DFT results

When the YNiSb(100) (F-43m)/Ge(100) (Fd-3m) interface is calculated with r2SCAN+rVV10, the W_sep is 1.78 J m⁻², the smallest cross-interface atomic separation is 2.23 Å and the dipole-induced potential shift at the interface is -0.77 eV.

When the interface between RuAl(110) and YAlO3(100) is calculated with r2SCAN+rVV10 (remark: this method failed a lab check: a work of adhesion's change between two substrates), the W_sep is 1.51 J m⁻², the W_adh (upper limit 2 × metal surface energy) is 1.51 J m⁻² and the wetting angle θ is 116 degrees.

We ran r2SCAN+rVV10 on the Sr2Si(001) (Pnma)/Bi2TeO6(010) (Cmce) interface and found that its W_sep is 2.36 J m⁻², its smallest cross-interface atomic separation is 1.72 Å and its dipole-induced potential shift at the interface is -3.22 eV.

When the SnSe2(0001) (P-3m1)/BaZnOS(001) (Cmcm) interface is calculated with r2SCAN+rVV10, the W_sep is 0.30 J m⁻², the smallest cross-interface atomic separation is 3.36 Å and the dipole-induced potential shift at the interface is 1.07 eV.

When the La2SiO5(010) (P21/c)/MoS2(0001) (R3m) interface is calculated with r2SCAN+rVV10, the W_sep is 0.35 J m⁻², the smallest cross-interface atomic separation is 2.60 Å and the dipole-induced potential shift at the interface is -0.21 eV.

We ran r2SCAN+rVV10 on the Si3N4(10-10) (P63/m)/MgSe(100) (Fm-3m) interface and found that its W_sep is 1.63 J m⁻², its smallest cross-interface atomic separation is 2.00 Å and its dipole-induced potential shift at the interface is 0.62 eV.

When the FeB(110) (Pnma)/RbYS2(10-14) (R-3m) interface is calculated with r2SCAN+rVV10 (remark: this method failed a lab check: work of separation), the W_sep is 1.16 J m⁻².

When the ScS(100) (Fm-3m)/TiGe2(010) (Fddd) interface is calculated with r2SCAN+rVV10, the W_sep is 1.10 J m⁻², the smallest cross-interface atomic separation is 2.76 Å and the CPD is -1.89 eV.